Calculated properties

cubic Cu<sub>2</sub>MgSc [Fm-3m], (111) biaxial strain, ε = +2%
functional: r2SCAN
remark: without LO-TO splitting
highest optical phonon frequency at Γ: 279 1/cm

hexagonal Cu<sub>2</sub>Ga<sub>3</sub>La [P6/mmm]
functional: HSE06
bulk elastic modulus: 90 GPa

Li3Sb [Fm-3m]
functional: PET-OMAD-S (machine-learned potential)
heat of formation: -0.66 eV per atom

tetragonal Ir<sub>4</sub>Mg<sub>3</sub>Ti [P4/mmm]
functional: r2SCAN
calculated density: 12.61 g/cm^3
avg. NN distance r<sub>NN</sub>: 2.660 Å
a: 4.353 Å
unit cell dimension c: 6.181 Å
mean Ti-site bond distance (CN = 8): 2.650 Å